Within vdW-DF, ZnSiO3 (space group Cmcm) is found to have an orientationally averaged effective hole mass (harmonic average) of 1.253 m_e.

Within PBEsol, In3Ga2P4As (space group I-4m2) (at 3 GPa) is found to have an orientationally averaged effective hole mass (harmonic average) of 0.144 m_e.

C5N4 (space group R3c) ([1-100], [11-20] shear strain component = +6.75%) was studied in mBJ (remark: doubtful), where its orientationally averaged effective hole mass (harmonic average) equals 3.266 m_e.

CaB2Se4 (space group I4/m) was studied in rVV10, where its orientationally averaged effective hole mass (harmonic average) equals 0.783 m_e.

Within r2SCAN+D3(BJ), CBr4 (space group I-42m) (at 3 GPa) is found to have an orientationally averaged effective hole mass (harmonic average) of 1.024 m_e.

Within PBEsol, Cd2As3I (space group C2/c) (-1% biaxial strain in the (010) plane) is found to have an orientationally averaged effective hole mass (harmonic average) of 0.433 m_e, a strain energy of 1.191 meV/atom and a mean in-plane stress (negative in compression) of -0.636 GPa.

Within mTASK, Si4AsN3O2 (space group Cc) (P1 order with 31% unlike pairs) is found to have an orientationally averaged effective hole mass (harmonic average) of 2.033 m_e.

Ba2SiS4 (space group Ama2) was studied in PBEsol, where its orientationally averaged effective hole mass (harmonic average) equals 1.253 m_e.

Rb3SeO4F (space group I4/mcm) was studied in r2SCAN (remark: doubtful), where its orientationally averaged effective hole mass (harmonic average) equals 3.694 m_e.

Ba2Si3O8 (space group P2_1) ((001) in-plane biaxial strain of -0.75%) was studied in r2SCAN (remark: doubtful), where its orientationally averaged effective hole mass (harmonic average) equals 5.320 m_e.

Li2RaSiSe4 (space group I-42m) was studied in PBEsol, where its orientationally averaged effective hole mass (harmonic average) equals 0.737 m_e, its polycrystalline shear modulus in the Voigt-Reuss-Hill approximation equals 17.64 GPa, its Hill-averaged Young's modulus equals 45.67 GPa, its stiffness matrix element C11 equals 63.44 GPa and its stiffness matrix element C12 equals 31.74 GPa.

Within GLLB-SC, BaYSe2H (space group P4/mmm) is found to have an orientationally averaged effective hole mass (harmonic average) of 0.511 m_e.

Within PBEsol, Sr2Ag2Bi2Se3S3 (space group Pm) (remark: doubtful) is found to have an orientationally averaged effective hole mass (harmonic average) of 1.242 m_e.

Au2ZnSnS4 (space group I-42m) was studied in AK13 (remark: doubtful: the gap is so narrow that the bands may be inverted), where its orientationally averaged effective hole mass (harmonic average) equals 0.209 m_e.

Within PBEsol, Rb2TeO2F4 (space group I4/m) (remark: doubtful) is found to have an orientationally averaged effective hole mass (harmonic average) of 5.154 m_e.

Within SCAN+rVV10, Hg2GeSiP4 (space group I-4) is found to have an orientationally averaged effective hole mass (harmonic average) of 0.176 m_e.

Within PBEsol, Cs3Na2Cl3IBr (space group I-4m2) is found to have an orientationally averaged effective hole mass (harmonic average) of 0.929 m_e.

YH3 (space group Pmmn) was studied in r2SCAN, where its orientationally averaged effective hole mass (harmonic average) equals 0.464 m_e.

RbBrCl2 (space group R-3m) ((0001) in-plane biaxial strain of -1%) was studied in LDA, where its orientationally averaged effective hole mass (harmonic average) equals 2.095 m_e, its strain energy equals 0.830 meV/atom and its mean in-plane stress (negative in compression) equals -0.514 GPa.

NaAlO2 (space group P6_3/mmc) was studied in PBEsol+D3, where its orientationally averaged effective hole mass (harmonic average) equals 1.019 m_e.

Within TASK, LiLuTe2 (space group R-3m) is found to have an orientationally averaged effective hole mass (harmonic average) of 0.403 m_e.

BeMg3SeTe3 (space group Amm2) was studied in WC, where its orientationally averaged effective hole mass (harmonic average) equals 0.389 m_e.

SrCaTiO4 (space group Cmcm) (cell parameters taken from SrCaGeO4) was studied in EV93 (remark: doubtful), where its orientationally averaged effective hole mass (harmonic average) equals 1.466 m_e.

Within LDA, 1T-HfS2 (-2% strain applied along the [0001] axis) is found to have an orientationally averaged effective hole mass (harmonic average) of 0.742 m_e.